First-principles data

Calculations on the (110) surface plane of monoclinic V3CaO8 in C2/m, #12 (4.7 Å thick layer) with DFT (PBEsol) yield an ionization potential of 5.7 eV.
Calculations on the (100) surface plane of tetragonal SnHgTl2Te4 in I-42m, #121 (8.4 Å thick layer) with DFT (r2SCAN) yield an ionization potential of 5.5 eV.
With HSEsol, we obtain for the (010) surface of PbCdOCl2 in P21/c (12.0 Å film) an ionization potential of 7.9 eV.
With BLYP, we obtain for the (100) surface plane of matlockite-type BaFI (11.5 Å thick layer) an ionization potential of 4.9 eV.
Calculations on the (10-11) surface plane of rhombohedral HoOF (9.7 Å thick layer) with DFT (PBEsol) yield an ionization potential of 4.2 eV.
Calculations on the (111) surface plane of cubic PdNa2H6 in Fm-3m, #225 (8.3 Å thick layer) with WC yield an ionization potential of 5.7 eV.
With hybrid DFT (HSE06), we obtain for the (100) surface plane of tetragonal Al2InP2As in I-4m2, #119 (4.0 Å thick layer) an ionization potential of 6.0 eV.
Calculations on the (010) surface of Ba2CN2Br2 in C2/m (4.6 Å film) with TASK yield an ionization potential of 5.1 eV.
Calculations on the (010) surface plane of orthorhombic CdSrBaAs2 in Cmc21, #36 (8.7 Å thick layer) with PBEsol+D3(BJ) yield an ionization potential of 2.3 eV.
Calculations on the (010) surface plane of monoclinic WMg3O6 in P21/c, #14 (10.6 Å thick layer) with DFT (PBEsol) yield an ionization potential of 5.9 eV.
With DFT (r2SCAN), we obtain for the (101) surface plane of paratellurite (TeO2) (8.1 Å thick layer) an ionization potential of 6.3 eV.
Calculations on the (001) surface plane of orthorhombic BaNCOI in Pnma, #62 (17.7 Å thick layer) with WC yield an ionization potential of 5.7 eV.
Calculations on a sheet of Po3Bi2 in R-3m (1 layer) with HSEsol yield an ionization potential of 5.2 eV.
With DFT (r2SCAN), we obtain for the (100) surface plane of monoclinic Ca3N2 in C2/m, #12 (19.4 Å thick layer) an ionization potential of 2.6 eV.
Calculations on the (11-20) surface of In4P3As in R3m (8.4 Å film) with PBEsol+D3(BJ) yield an ionization potential of 5.1 eV.
Calculations on the (001) surface plane of cotunnite PbCl2 (19.9 Å thick layer) with DFT (r2SCAN) yield an ionization potential of 7.4 eV.